Computed values

Crystal & Case & Theory & Remark & 1σ site-to-site variation in initial-state ΔBE(Se 3d) [eV] \\
\hline
amorphous Al2O3 on monolayer WSe2 & mean line of the regular Se atoms inside the monolayer WSe2 in a stack & PBEsol on HSE06+D3(BJ) geometries & one small model of the interface & 0.05 \\